DFT results

With r²SCAN, we obtain for Y2PdSn3 in Cm a total DOS at the Fermi energy calculated with SOC of 0.59 per eV per atom.
With r²SCAN, we obtain for Cu4Au2Al in Cmmm a total DOS at the Fermi energy calculated with SOC of 0.34 per eV per atom.